Computed values

We ran PBE on B8 FeO (P63/mmc) (+1.5% uniaxial strain along [11-20]) and found that its net magnetization is 0.00 μB/atom.

When MoVS$_2$Se$_2$ (P$\bar{6}$m2) ((0001) plane strained biaxially by +0.75%) is calculated with PBE+rVV10L, the net magnetization is 0.11 μB/atom.

When IrCo$_3$ (Cmc2$_1$) is calculated with PW91, the net magnetization is 1.31 μB/atom.

When L21 TiCo$_2$Sn is calculated with vdW-DF-cx, the net magnetization is 0.43 μB/atom. When TiCo2Sn (Fm-3m) is measured, the saturation moment per atom is 0.49 μB (full Heusler).

When Ba2Sc2CoO6 (Fmmm) is calculated with PBE+U, the net magnetization is 0.27 μB/atom.

We ran r2SCAN+rVV10 on ZrV$_3$O$_8$ (C2/m) and found that its net magnetization is 0.25 μB/atom.

When Fe6Co6PtNi (P4mm) (+1.5% uniaxial strain along [100]) is calculated with PBE, the net magnetization is 2.01 μB/atom.

When Li$_7$Mn$_4$RhO$_{12}$ (C2) is calculated with HSE06, the net magnetization is 0.58 μB/atom.

When MoFeNi$_2$ (P4/mmm) is calculated with r2SCAN, the net magnetization is 1.06 μB/atom.

We ran PBEsol on Ni4N (Pm-3m) (-1% biaxial strain in the (110) plane) and found that its net magnetization is 0.27 μB/atom.

We ran PBEsol on CaCu5-type LaCo$_5$ (uniaxial strain ε = -0.5% along [1$\bar{1}$00]) and found that its net magnetization is 1.12 μB/atom. Experimentally, unstrained LaCo5 (CaCu5 type, P6/mmm) has a saturation moment per atom of 1.18 μB.

When the manganese nickel titanium oxide MnNiTi2O6 (No. 146) is calculated with PBE+U, the net magnetization is 0.00 μB/atom.

We ran PBE on Fe$_5$Co$_2$MnNi$_2$ (P4/mmm) and found that its net magnetization is 1.92 μB/atom.

We ran PBE on MnFe$_2$Pt$_4$Ni$_5$ (Pmm2) and found that its net magnetization is 1.17 μB/atom.

We ran PBE on Ba$_2$MnGe$_3$ (Fddd) and found that its net magnetization is 0.64 μB/atom.

When Cu$_2$NiS$_3$ (P$\bar{6}$m2) (using the Cu$_2$NiSe$_3$ cell parameters) is calculated with PBE, the net magnetization is 0.17 μB/atom.